Calculated properties

GeBi$_3$SbTe$_7$ (P3m1, No. 156) (ε_[11-20] = +1.2%, uniaxial) was studied in rev-vdW-DF2 (remark: doubtful: the gap is so narrow that the bands may be inverted), where its hole mass (harmonic mean over directions) equals 0.070 m_e.
GeSi$_2$O$_6$ (C222, No. 21) was studied in LDA, where its volume equals 14.2 Å³/atom.